With DFT (PBEsol), we obtain for tetragonal As1 Ga2 In3 N4 (space group I-4m2) a DOS within ~0.2 eV of E_F of 0.153 states/eV per atom.